Simulation summary

KCaYCl6 in P-31c
functional: r²SCAN + spin-orbit coupling
valence spin splitting: 0.00 meV
valence spin splitting coefficient α: 0.00 eV Å
conduction spin splitting: 0.00 meV
conduction spin splitting coefficient α: 0.00 eV Å

Ca3VBr8 in R-3m
functional: r²SCAN+U+rVV10
mean spins with what they induce (V): 3 μB

BaCu(SeO3)2 in Pmn21
functional: r²SCAN shifted to the HSE06 gap
refractive index at 589 nm (along a): 1.87
refractive index at 589 nm (along b): 1.83
refractive index at 589 nm (along c): 1.85

Nb5WMo4 in P4/mmm
functional: r²SCAN
elastic constant (C11): 395 GPa
elastic constant (C12): 149 GPa
elastic constant (C13): 150 GPa
elastic constant (C33): 396 GPa
elastic constant (C44): 57.7 GPa
elastic constant (C66): 56.8 GPa

Y3AuO6 in P-1
functional: r²SCAN
elastic constant (C11): 240 GPa
elastic constant (C12): 104 GPa
elastic constant (C13): 118 GPa
elastic constant (C22): 336 GPa
elastic constant (C23): 96.6 GPa
elastic constant (C33): 210 GPa

CsCeF5 in Immm
functional: r²SCAN
electron density of states mass: 50 m_e
effective density of conduction states at 300 K: 8.8e+21 per cm³
distance to the next conduction band: 0.16 eV
hole mass: 2.3 m_e
hole density of states mass: 6.4 m_e
effective density of valence states at 300 K: 4e+20 per cm³

La4FeRu3As4O4 in P-4m2
functional: r²SCAN
electrons per atom (filled shells, Ru 4d): 7.5
band centre from the Fermi level (filled shells, Ru 4d): -2.41 eV
electrons per atom (filled shells, As 4s): 1.6
band centre from the Fermi level (filled shells, As 4s): -11.65 eV
electrons per atom (filled shells, As 4p): 3.6
band centre from the Fermi level (filled shells, As 4p): -3.84 eV

Ba3Cu2P4 in C2/m
functional: r²SCAN
reflectance (450 nm): 35 %
reflectance (550 nm): 34 %
reflectance (633 nm): 33 %
reflectance (650 nm): 33 %

MnRh5B2 in Immm
functional: r²SCAN
mean Bader charge (Mn): 0.80 e
mean Bader charge (Rh): -0.25 e
mean Bader charge (B): 0.22 e

Ti4Co5Ni in P4/mmm
functional: r²SCAN
mean Bader charge (Ti): 1.33 e
mean Bader charge (Co): -1.01 e
mean Bader charge (Ni): -0.29 e

Sc6FeAg2 in Amm2
functional: r²SCAN
formation energy: -0.1 eV/atom

La2H4Se in R-3m
functional: r²SCAN + spin-orbit coupling
valence spin splitting: 0.00 meV
valence spin splitting coefficient α: 0.00 eV Å
conduction spin splitting: 0.00 meV
conduction spin splitting coefficient α: 0.00 eV Å

RaLu2F8 in C2/m
functional: HSE
calculated least direct gap: 9.35 eV
calculated band gap with spin-orbit coupling: 9.17 eV
calculated least direct gap with spin-orbit coupling: 9.33 eV

trirutile CrTa2O6 in P42/mnm
functional: r²SCAN+U
states at the Fermi level: 0.21 per eV per atom

SrScAu in P4/nmm
functional: r²SCAN
unscreened plasma energy of free electrons: 2.61 eV
least unscreened plasma energy over polarisations: 1.68 eV
lowest plasmon: 10.91 eV
plasmonic quality −ε1/ε2 at 633 nm: 0.10
sunlight absorbed by an opaque piece: 50 %
daylight through a 10 nm film: 39 %

Ca3Ta3WN8 in R-3m
functional: r²SCAN
elastic constant (C11): 426 GPa
elastic constant (C12): 92.2 GPa
elastic constant (C13): 95.1 GPa
elastic constant (C33): 338 GPa
elastic constant (C44): 116 GPa
elastic constant (C14): -20.4 GPa